Within DFT (r2SCAN), $\mathrm{B_{i}}^{×}$ in monoclinic Zr$_{5}$NbC$_{6}$ in C2/m (36 atoms per supercell) is found to have a max. displacement of host atoms of 0.454 Å.
$\mathrm{N_{i}}^{×}$ in rhombohedral Zr$_{2}$Rh$_{3}$Si in R$\bar{3}$m (24 atoms per supercell) was studied in DFT (r2SCAN), where its max. displacement of host atoms equals 0.230 Å.
$\mathrm{Sb_{i}}^{×}$ in α-lithium antimonide (24-atom simulation cell, +2.4% equibiaxial strain parallel to (0001)) was studied in DFT (PBEsol), where its max. displacement of host atoms equals 2.331 Å.
$\mathrm{H_{i}}^{×}$ in monoclinic In$_{5}$As$_{2}$Sb$_{3}$ in Cm (30 atoms per supercell) was studied in DFT (r2SCAN), where its max. displacement of host atoms equals 0.534 Å.